At the r2SCAN+rVV10 level, the reaction [C4H3N]H* + HfCp(NMe2)3 → [C4H3N]Hf(C5H5)(NMe2)2* + HNMe2 (HfCp(NMe2)3 = (cyclopentadienyl)tris(dimethylamido)hafnium) at a full inhibitor layer of pyrrole (bound by pyrrole → C4H4N* + ½ H2; 4.7 per nm²) on clean (110) surface of tungsten (1.48 nm² cell) (remark: not checked against measurements; an unconfirmed saddle) shows a transition-state energy referenced to the reactants at infinite separation of 0.57 eV and a reaction barrier from the adsorbed state of 1.63 eV.
According to r2SCAN on r2SCAN+rVV10 geometries, a C atom (bonded to H, 2 C and Hf; one of 5 alike) of intact adsorbed HfCp(NMe2)3 on a-InGaZnO₄ (6.9 OH/nm²) (coverage 0.86 per nm²) (remark: one small patch, and a learned potential made the glass; the surface is metastable, as it has a lower form) has a Bader charge on C in the ground state of -0.25 e, a Bader charge on core-ionised C, counting the hole's positive charge of -1.28 e, a ΔN_Bader of the adsorbate (core-hole state minus ground state, overestimates charge transfer) of 0.10 and an initial-state C 1s CLS range over like atoms (max − min) of 0.20 eV.
At the r2SCAN meta-GGA level, Ca substituting for Al at the I2 intrinsic stacking fault on (0001) in AlN (P6₃mc) (charge -1) (remark: not checked against measurements) shows a dopant segregation energy at the site closest to the fault plane, taken from the side of the polar fault with the lower dopant energy, negative values meaning segregation is favored of 0.340 eV and a dopant segregation energy at the most favorable site near the fault, taken from the side of the polar fault with the lower dopant energy, negative values meaning segregation is favored of 0.208 eV.
According to ωB97X-D3(BJ), gaseous GeMe3(dmae) (name: (2-dimethylaminoethoxy)trimethylgermane) has a maximum C-Ge-N angle of 166 °, a minimum bond angle θ(C–Ge–O) of 102 °, a maximum C-Ge-O angle of 111 ° and a N–Ge–O angle of 64 °.